* ZnIrLa3 (Fmmm): r²SCAN per-atom electron population of the occupied La(5d) states 2.4, centroid of the occupied La 5d PDOS (E_F = 0) -1.88 eV, per-atom electron population of the occupied La(4f) states 0.2, centroid of the occupied La 4f PDOS (E_F = 0) -1.68 eV, per-atom electron population of the occupied Ir(5d) states 8.0, centroid of the occupied Ir 5d PDOS (E_F = 0) -2.80 eV
* GdYV2O8 (I-4m2): r²SCAN per-atom electron population of the occupied Gd(5d) states 1.1, normalized first moment of the occupied Gd 5d projected density of states about the VBM -2.54 eV, per-atom electron population of the occupied Gd(4f) states 7.1, normalized first moment of the occupied Gd 4f projected density of states about the VBM -1.82 eV, per-atom electron population of the occupied Y(4d) states 1.1, normalized first moment of the occupied Y 4d projected density of states about the VBM -2.54 eV
* Au4Ag2MgLa (R-3m): r²SCAN per-atom electron population of the occupied Au(5d) states 9.7, centroid of the occupied Au 5d PDOS (E_F = 0) -4.59 eV
* Sn4Cu3IrSr2 (P-4m2): r²SCAN per-atom electron population of the occupied Ir(5d) states 8.3, centroid of the occupied Ir 5d PDOS (E_F = 0) -2.44 eV, per-atom electron population of the occupied Cu(3d) states 9.8, centroid of the occupied Cu 3d PDOS (E_F = 0) -3.26 eV, per-atom electron population of the occupied Sn(5s) states 1.6, centroid of the occupied Sn 5s PDOS (E_F = 0) -7.59 eV
* BiCrP2O8 (P-3m1): r2SCAN+U per-atom electron population of the occupied Bi(6s) states 1.9, normalized first moment of the occupied Bi 6s projected density of states about the VBM -8.79 eV, per-atom electron population of the occupied Bi(6p) states 1.1, normalized first moment of the occupied Bi 6p projected density of states about the VBM -4.20 eV, per-atom electron population of the occupied Cr(3d) states 4.0, normalized first moment of the occupied Cr 3d projected density of states about the VBM -2.33 eV
* Mo2KP3O14 (P2_1): r²SCAN per-atom electron population of the occupied O(2p) states 4.9, normalized first moment of the occupied O 2p projected density of states about the VBM -2.75 eV
* ordered Au3In0.75Ga0.25 (P4/mmm): r²SCAN per-atom electron population of the occupied Ga(4s) states 1.5, centroid of the occupied Ga 4s PDOS (E_F = 0) -6.47 eV, per-atom electron population of the occupied Ga(4p) states 2.4, centroid of the occupied Ga 4p PDOS (E_F = 0) -4.27 eV
* Ni3Tl2S4 (Fmmm): r²SCAN per-atom electron population of the occupied Tl(6s) states 1.9, normalized first moment of the occupied Tl 6s projected density of states about the VBM -5.02 eV, per-atom electron population of the occupied Tl(6p) states 1.0, per-atom electron population of the occupied Ni(3d) states 8.7, normalized first moment of the occupied Ni 3d projected density of states about the VBM -1.63 eV, per-atom electron population of the occupied S(3p) states 4.6
* Cu2Pd2LaCa (P-3m1): r²SCAN per-atom electron population of the occupied La(5d) states 2.1, centroid of the occupied La 5d PDOS (E_F = 0) -2.55 eV, per-atom electron population of the occupied La(4f) states 0.2, centroid of the occupied La 4f PDOS (E_F = 0) -2.22 eV, per-atom electron population of the occupied Pd(4d) states 9.5, centroid of the occupied Pd 4d PDOS (E_F = 0) -3.09 eV
* SnScBa2Se5 (Cmc2_1): r2SCAN+rVV10 per-atom electron population of the occupied Se(4p) states 4.9, centroid of the occupied Se 4p PDOS (E_F = 0) -3.06 eV
* PrCo2In (Pmma): r²SCAN per-atom electron population of the occupied Pr(5d) states 2.4, centroid of the occupied Pr 5d PDOS (E_F = 0) -2.26 eV, per-atom electron population of the occupied Co(3d) states 7.7, centroid of the occupied Co 3d PDOS (E_F = 0) -2.82 eV, per-atom electron population of the occupied In(5s) states 1.2, centroid of the occupied In 5s PDOS (E_F = 0) -5.96 eV
* Hg3Se2S (Cc): r2SCAN+rVV10 per-atom electron population of the occupied Hg(5d) states 10, centroid of the occupied Hg 5d PDOS (E_F = 0) -6.66 eV, per-atom electron population of the occupied Se(4p) states 5.0, centroid of the occupied Se 4p PDOS (E_F = 0) -2.58 eV, per-atom electron population of the occupied S(3p) states 5.0, centroid of the occupied S 3p PDOS (E_F = 0) -3.01 eV